DFT results

BEEF-vdW gives Co2PdSc3 (P4/mmm, no. 123) a magnetization M of 0.15 μB/atom.
DFT-PBEsol gives CoIr2Zn (110) (P4mm, no. 99) (film 5.7 angstroms in thickness) a magnetization M of 0.44 μB/atom.
DFT-PBEsol predicts that Co3FeLa4N4Sn4 (I-42m, no. 121) has a magnetization M of 0.20 μB/atom.
DFT-r2SCAN gives Ni (10-11) (R-3m, no. 166) (film 10.5 angstroms in thickness) a magnetization M of 0.77 μB/atom.
HISS gives FePt2Ta (100) (I4/mmm, no. 139) (film 5.7 angstroms in thickness) a magnetization M of 0.81 μB/atom.
DFT-HSE06 gives Ca2O4V (010) (Pbam, no. 55) (film 9.2 angstroms in thickness) a magnetization M of 0.14 μB/atom.
HSEsol predicts that F2TlV (11-20) (R-3m, no. 166) (film 8.2 angstroms in thickness) has a magnetization M of 0.80 μB/atom.
r2SCAN-L predicts that NiPd3 (P6_3/mmc, no. 194) has a magnetization M of 0.49 μB/atom.
DFT-HSE06 predicts that AsMnRh (P6_3mc, no. 186) has a magnetization M of 1.24 μB/atom.
DFT-r2SCAN gives Co7Pt (Fm-3m) a magnetization M of 1.71 μB/atom.
PBEsol+U gives double perovskite MnNiO6Sc2 (010) (film 10.7 angstroms in thickness) (remark: not the ground state) a magnetization M of 0.50 μB/atom.
PBEsol+SOC predicts that BaCoO8Se2 (C2/m, no. 12) has a magnetization M of 0.25 μB/atom.